Simulation summary

1. Co2La6Pd, (11-20) thin film, ~14 Å slab cut parallel to {10-10} of the hexagonal parent structure, with Y occupying the outermost La sites: DFT (PBEsol) D(E) averaged from about 0.2 eV below to about 0.2 eV above E_F 1.059 states/eV per atom
2. (100) BaCuPS4 surface (space group I-4), 10.1-Å-thick slab: AM05 E_vac − E_CBM 2.52 eV
3. CsVO3 (space group Pbcm), (010) surface, 12.1 Å film: hybrid DFT (HSE06) E_vac − E_CBM 2.47 eV
4. PtNi2B (space group Cmcm): mBEEF ΔE_f -0.23 eV per atom
5. (110) AuMgPdY surface (space group F-43m), 11.9-Å-thick slab: r2SCAN+SOC D(E) averaged from about 0.2 eV below to about 0.2 eV above E_F 0.563 states/eV per atom
6. (100) AgMo5 surface (space group C2/m), 7.7-Å-thick slab: DFT-LDA calculated bandgap energy 0.00 eV
7. Al2LaMgPt4 (space group R-3m), neutral Pt_i defect, supercell size: 32 atoms, reference: pure elements: MS-B86bl (remark: doubtful: it includes the strain energy of another functional's geometry) formation energy E_f 0.38 eV
8. BiSbSc2Te6 (space group Pm), atomically thin sheet, 1-layer: HSEsol (remark: doubtful) ionization potential (IP) 4.97 eV
9. Ag2BeGeSe4 (space group I-4), Br_Se defect, 1 of 16 replaced: DFT (PBEsol) net magnetic moment of the simulation cell (spin only) 0.926 μB, maximum atom-resolved spin moment 0.173 μB
10. Al2C6HfNb7 (space group P3m1): r2SCAN+rVV10 D(E) averaged from about 0.4 eV below to about 0.4 eV above E_F 0.235 states/eV per atom
11. Al3CoMo2Ti6 (space group Cmmm): DFT (PBEsol) net magnetic moment μ 0.04 μB per atom
12. CrMoO8Sm2 (space group I-4m2): PBEsol+SOC net magnetic moment μ 0.99 μB per atom
13. HfTiS3Se (space group Pm): r2SCAN+D3(BJ) atomic volume 21.4 Å³ per atom
14. WTiMo2Se8 (space group Imm2), neutral Mo-on-Se antisite (site 4 of 4), 24-atom cell: r2SCAN+rVV10 mean radial shift ⟨Δr⟩ of the defect's first neighbours (negative if inward) -0.190 Å, largest displacement of a host atom 0.264 Å
15. Rh4NiIn5 (space group P4/mmm), (101) surface, 9.2 Å film: hybrid DFT (HSE06) D(E) averaged from about 0.2 eV below to about 0.2 eV above E_F 0.459 states/eV per atom
16. N4NbTiZr2 (space group P-6m2), neutral Zr_Nb defect, 72-atom supercell: DFT (PBEsol) D(E) averaged from about 0.4 eV below to about 0.4 eV above E_F 0.361 states/eV per atom
17. BeAg2SnTe4 (space group I-42m), (100) surface, 9.1 Å film: hybrid DFT (HSE06) E_vac − E_CBM 4.23 eV
18. (110) CaCuLaTe3 surface (space group P2_1/m), 7.7-Å-thick slab: hybrid DFT (HSE06) calculated bandgap energy 1.93 eV
19. NbMo5Pt2 (space group P-4m2), Zn substituting for Pt, 1 in 8: hybrid DFT (HSE06) D(E) averaged from about 0.4 eV below to about 0.4 eV above E_F 0.705 states/eV per atom
20. O4STe (space group Ima2): DFT (r2SCAN) calculated bandgap energy 3.53 eV
21. Ta2CoSi2 (space group C2/m): DFT (PBEsol) atomic volume 13.8 Å³ per atom
22. In2Rh3Ti (space group P4/mmm): TM calculated bandgap energy 0.00 eV
23. (110) ruthenium metal surface (space group Fm-3m), 16.0-Å-thick slab: DFT (r2SCAN) average distance from each atom to its closest neighbor 2.609 Å, film thickness (nucleus to nucleus) 14.42 Å, shortest interatomic distance 2.541 Å
24. La2BiFeO6 (space group R3), neutral Bi-on-La antisite (site 2 of 2), 30-atom cell: PBEsol+U net magnetic moment of the simulation cell (spin only) 15 μB, maximum atom-resolved spin moment 4.336 μB
25. Au2CsO2Rb (space group Immm): DFT (PBEsol) atomic volume 24.9 Å³ per atom
26. CdHg2S3 (space group I-4m2), (100) surface, 4.1 Å film: HISS+SOC calculated E_g^dir 2.679 eV
27. Ba2Au3Si (space group Pmm2), Zn substituting for Au (next to 2 Si), 1 in 12: DFT (PBEsol) substitution energy 0.63 eV
28. Ag2BGaS4 (space group I-4): DFT (PBEsol) B_0 86 GPa
29. Y6AsPSb4 (space group Cmmm): DFT-LDA D(E) averaged from about 0.4 eV below to about 0.4 eV above E_F 0.137 states/eV per atom, alloy formation enthalpy from the I4/mmm parent compounds Y3PSb2 and Y3AsSb2 0.710 meV per atom
30. (010) Au2Rb2SeTe surface (space group Amm2), 7.0-Å-thick slab: hybrid DFT (HSE06) (remark: doubtful: the cells may differ in a second way, such as a distortion that only some of them made, so their differences needn't come from the stated change) ionization potential (IP) 5.02 eV
31. (100) ordered Rb0.5Li0.5Br surface (space group Immm), 8.5-Å-thick slab: DFT (r2SCAN) ionization potential (IP) 6.29 eV
32. beta′-MoO3 (space group P21/c): WC (remark: doubtful: it includes the strain energy of another functional's geometry) ΔE_f -2.00 eV per atom [measured: MoO3 (orthorhombic MoO3 type, Pnma): formation enthalpy = -180.3 kcal/mol, or -1.955 eV/atom (298 K)]